crystal & method & remark & forward barrier from the local minimum just before the transition state [eV] & reverse barrier from the local minimum just after the transition state [eV] \\
\hline
dissociation step *NH$_2$NH → *NH$_2$ + *NH on the (10$\bar{1}$1) facet of Ru & non-spin-polarized r2SCAN+rVV10//rev-vdW-DF2 & the same calculation in rev-vdW-DF2 missed its lab check; these minima needn't be the lowest & 0.606 & 2.250 \\
decomposition of surface-bound MoOF$_2$ to surface-bound MoF$_2$ and oxygen adatom on Mo(110) & non-spin-polarized r2SCAN+rVV10//rev-vdW-DF2 in VASP & the same calculation in rev-vdW-DF2 missed its lab check; these minima needn't be the lowest & 0.239 & 0.004 \\
surface decomposition of Ir(C$_2$H$_4$)* to Ir* + C$_2$H$_4$* over Ir(211) & non-spin-polarized r2SCAN+rVV10//rev-vdW-DF2 & the same calculation in rev-vdW-DF2 missed its lab check; these minima needn't be the lowest & 0.145 & 0.277 \\